Simulation summary

We ran DFT-HSE06 on monoclinic Sn<sub>3</sub>Se<sub>4</sub> (C2/m, No. 12) (remark: doubtful: it includes the strain energy of another functional's geometry) and found that its formation energy from the elements is -0.34 eV atom⁻¹.
We ran DFT-HSE06 on tetragonal Cu<sub>3</sub>AlS<sub>4</sub> (I-42m, No. 121) (remark: doubtful: it includes the strain energy of another functional's geometry) and found that its formation energy from the elements is -0.51 eV atom⁻¹.
When monoclinic PtCo<sub>2</sub>Cu<sub>2</sub>Al<sub>5</sub> (C2/m, No. 12) is calculated with DFT-PBEsol, the formation energy from the elements is -0.50 eV atom⁻¹.
When hexagonal Ta<sub>2</sub>IrAl<sub>3</sub> (P6<sub>3</sub>/mmc, No. 194) is calculated with DFT-PBEsol, the formation energy from the elements is -0.55 eV atom⁻¹.
We ran DFT (LDA) on tetragonal PbMgS<sub>2</sub> (I-42d, No. 122) (remark: doubtful: it includes the strain energy of another functional's geometry) and found that its formation energy from the elements is -0.88 eV atom⁻¹.
We ran PET-OMat-S (machine-learned potential) on rhombohedral ordered In<sub>0.75</sub>Al<sub>0.25</sub>Sb (R-3m, No. 166) and found that its formation energy from the elements is 0.05 eV atom⁻¹.
We ran DFT-PBEsol on monoclinic Ti<sub>3</sub>V<sub>2</sub>N<sub>4</sub> (C2/m, No. 12) and found that its formation energy from the elements is -1.63 eV atom⁻¹.
When tetragonal Ta<sub>3</sub>Mo<sub>5</sub> (P4/mmm, No. 123) is calculated with DFT-PBEsol, the formation energy from the elements is -0.18 eV atom⁻¹.
When tetragonal Cd<sub>2</sub>ScPd<sub>3</sub> (P4/mmm, No. 123) is calculated with DFT-HSE06 (remark: doubtful: it includes the strain energy of another functional's geometry), the formation energy from the elements is -0.76 eV atom⁻¹.
When orthorhombic Ru<sub>6</sub>In<sub>5</sub>P (Immm, No. 71) is calculated with PET-OMat-S (machine-learned potential), the formation energy from the elements is 0.04 eV atom⁻¹.
We ran DFT-HSE06 on TaW7 (Immm) and found that its formation energy from the elements is -0.06 eV atom⁻¹.
We ran mBEEF on orthorhombic V<sub>3</sub>Ga<sub>3</sub>Al<sub>2</sub> (Pmmm, No. 47) and found that its formation energy from the elements is -0.25 eV atom⁻¹.
We ran DFT-r2SCAN on trigonal Zr<sub>3</sub>Si<sub>5</sub>C<sub>8</sub> (P3m1, No. 156) and found that its formation energy from the elements is -0.14 eV atom⁻¹.
When cubic NbPt (Pm-3m, No. 221) is calculated with RPA@PBEsol (remark: doubtful: it includes the strain energy of another functional's geometry), the formation energy from the elements is -0.32 eV atom⁻¹.
We ran RPA@r²SCAN on tetragonal Ti<sub>2</sub>TaCr (P4/mmm, No. 123) and found that its formation energy from the elements is 0.11 eV atom⁻¹.
We ran PET-OMat-S (machine-learned potential) on Ga2AlP3 (F222) and found that its formation energy from the elements is -0.01 eV atom⁻¹.